{"compound": "densified glassy SiO₂", "system": "one Xe atom, bottleneck geometry for a single cell: centre to nearest atom of the empty glass 1.89 Å, ring composition 7 Si and 7 O, shortest guest–glass separation Xe···O 2.73 Å", "method": "r2SCAN+rVV10", "remark": "the glass is a bond-switching model", "length of the hop over the barrier [Å]": 4.4, "largest net move of an atom of the glass in the hop over the barrier [Å]": 0.9, "barrier of that single hop from its shallower side (at coarser settings) [eV]": 1.97, "barrier of that single hop from its deeper side (at coarser settings) [eV]": 2.24}
{"compound": "Al(CH₃)₃_ads + MoOF₄_ads → Al(CH₃)₃F_ads + MoOF₃_ads over Mo(110)", "method": "harmonic transition-state theory on rev-vdW-DF2", "remark": "this method missed its lab check on barriers; the barrier may be too low, as DFT didn't follow the whole path", "log10 of the forward rate constant in s⁻¹ (200 °C, per site at unit coverages)": 10.4, "log10 of the forward rate constant in s⁻¹ (300 °C, per site at unit coverages)": 10.9, "log10 of the forward rate constant in s⁻¹ (400 °C, per site at unit coverages)": 11.3, "log10 of the backward rate constant in s⁻¹ (300 °C, per site at unit coverages)": 6.4}
{"compound": "polar orthorhombic (Pca21) HfO2 with Ce on 6.25% of the cation sites", "system": "(111) film at +3% biaxial strain, one quasi-random Hf30Ce2O64 cell, single domain, axis 1 the long one and 3 along the polarization as counted from fluorite", "method": "PBEsol", "remark": "not checked against measurements; functionals disagree widely", "piezoelectric constant e33 [C/m²]": -1.83}
{"compound": "amorphous TiN", "system": "melt-quenched", "method": "PBEsol", "remark": "one sample is partly crystalline; a learned potential made the glass", "density [g/cm³]": 4.80, "volume change from the Fm-3m crystal with as many atoms (uncertain by 0.5 points or more) [%]": 14.7}